Computed values

With ωB97M-V//ωB97X-D3(BJ), we obtain for gaseous RuO2H2 (name: dihydridodioxoruthenium) a ΔE for cation relaxation from the neutral equilibrium structure to a rearranged structure of -1.01 eV and an energy change of the anion on relaxation from the neutral geometry of -0.46 eV. With ωB97M-V//ωB97X-D3(BJ), we obtain for gaseous AlHFCl (name: chlorofluorohydridoaluminium) an energy change on structural relaxation of the cation after vertical ionization of -0.65 eV.